With HSE06, we obtain for TiNb2Si6 in C222 a calculated bandgap of 0.00 eV.
With HSE06@PBE, we obtain for a 2D form of ordered In0.5Al0.125Ga0.375S0.75Se0.25 a calculated bandgap of 2.75 eV.
With PBEsol, we obtain for Al2Se2Te in Immm, #71 a calculated bandgap of 0.00 eV.
With LDA, we obtain for the (100) surface plane of ZrCuGeAs in P4/nmm, #129 (d_slab = 9.2 Å) a calculated bandgap of 0.00 eV.
Calculations on the (10-10) surface plane of Ca3Sn in P63/m, #176 (d_slab = 12.4 Å) with HSEsol yield a calculated bandgap of 0.00 eV.
With RS-DDH, we obtain for YAgSSe in P21, #4 a calculated bandgap of 1.84 eV.
Calculations on the (110) surface plane of MnCo4Al5 in P4/mmm, #123 (d_slab = 6.0 Å) with HISS yield a calculated bandgap of 0.00 eV.
With HSE06, we obtain for ordered Rb2Al2.5In0.5 in Imm2, #44 a calculated bandgap of 0.38 eV.